Task: estimate the RPBE result for Mn diffusion along the Σ7 (21-30)[0001] symmetric tilt grain boundary in hcp Ru (remark: the same calculation in r2SCAN missed its lab check; may depend on the cell's width).
Answer: barrier to manganese migration by an interstitial or interstitialcy mechanism along [4-510] 3.19 eV